First-principles data

Task: estimate the PBEsol result for SrMnNiAs2 (I-4m2).
Answer: bulk modulus B_0 68 GPa

Task: estimate the PET-OMAD-S+D3(BJ) (machine-learned potential) result for ordered HfS0.5Se1.5 (Pmn21).
Answer: bulk modulus B_0 44 GPa

Q: What does r²SCAN give for GaFe4WV2 (Pmmm) (remark: doubtful)?
A: The bulk modulus B_0 is 150 GPa.

Task: estimate the PET-OMat-S+D3(BJ) (machine-learned potential) result for Pt3SeS5 (Cm) (remark: doubtful: it relaxed to a cell whose proportions differ from the given one's by over 8%).
Answer: bulk modulus B_0 64 GPa

Task: estimate the PBEsol result for Ti4Co3Pd (R-3m).
Answer: bulk modulus B_0 176 GPa

Q: What does PET-OMat-S (machine-learned potential) give for PbCdAsP (Cc)?
A: The bulk modulus B_0 is 45 GPa.

Task: estimate the PBEsol result for ZrNbRuC (P-6m2).
Answer: bulk modulus B_0 222 GPa

Q: What does SevenNet-0 (machine-learned potential) give for IrY2Si2 (P4/mbm) (remark: doubtful: the cell is unstable against strain in DFT)?
A: The bulk modulus B_0 is 138 GPa.

Task: estimate the PET-OMat-S (machine-learned potential) result for GaZn2Ca3 (P4/mmm).
Answer: bulk modulus B_0 33 GPa

Q: What does PET-OMAD-S (machine-learned potential) give for ScCuGa2 (Cmcm)?
A: The bulk modulus B_0 is 96 GPa.

Task: estimate the PBEsol result for ZnAgSr2 (P4/mmm).
Answer: bulk modulus B_0 31 GPa

Task: estimate the PBEsol result for Ga6PtNi3La (Amm2).
Answer: bulk modulus B_0 132 GPa